Computed values

Compound & Symmetry & Theory & Result & measured \\
\hline
Sr2Rh4Sb3 & Cmce & r2SCAN meta-GGA & nearest neighbours (Rh–Sb) 2.61 Å; nearest neighbours (Sr–Rh) 2.98 Å & - \\
KRuCl4 & P-1 & r2SCAN+rVV10 shifted to the HSE06 gap & refractive index at long wavelengths 2.02; electronic permittivity 4.07; refractive index at 589 nm 2.10; birefringence at long wavelengths 0.186; birefringence at 589 nm 0.314; onset of direct absorption at 1 per μm 1.89 eV & - \\
monoclinic WO2 & P21/c & r2SCAN+U & electron mass (along b) 0.69 m_e; electron mass (at 12° from the normal to the ab plane) 2.6 m_e; electron mass (at 12° from a) 11 m_e & - \\
FrNaFe2Cl8 & C2/m & r2SCAN+U+rVV10 & energy above hull 27 meV/atom; density 2.93 g/cm³; formation energy with spin-orbit coupling -1.437 eV/atom & - \\
CaMnCuAs2 & I-4m2 & r2SCAN meta-GGA & volume 19.2 Å³/atom & - \\
KBaBP2O8 & Cc & r2SCAN meta-GGA & energy above hull 0.0 meV/atom; cohesive energy 5.71 eV/atom; density 3.35 g/cm³ & KBaBP2O8 (I-42d): density 3.378 g/cm³ (single crystal, 298 K, X-ray density, single-crystal X-ray diffraction) \\
ZnCr2O(PO4)2 & Pnma & HSE06 hybrid DFT & sizes of the largest moments within atomic spheres (Cr) 2.47 μB & - \\
MnCu5 & C2/m & r2SCAN meta-GGA & elastic constant (C46) -31.4 GPa & - \\
Ce2Rh2Ga & C2/c & r2SCAN meta-GGA & states at the Fermi level 1.19 per eV per atom & - \\
HfCr3Ge2 & P63/mmc & r2SCAN meta-GGA & nearest neighbours (Cr–Ge) 2.49 Å; nearest neighbours (Cr–Cr) 2.54 Å; nearest neighbours (Hf–Ge) 2.81 Å & - \\
Rb2PuTa2O7 & I4/mmm & r2SCAN meta-GGA & volume 15.0 Å³/atom & - \\
TlScSn2Cl8 & P-1 & r2SCAN+rVV10 & electrons per atom (filled shells, Tl 6s) 2.0; band centre from the valence band top (filled shells, Tl 6s) -3.14 eV; electrons per atom (filled shells, Tl 6p) 0.7; electrons per atom (filled shells, Sc 3d) 1.5; electrons per atom (filled shells, Sn 5s) 1.9; band centre from the valence band top (filled shells, Sn 5s) -4.37 eV & - \\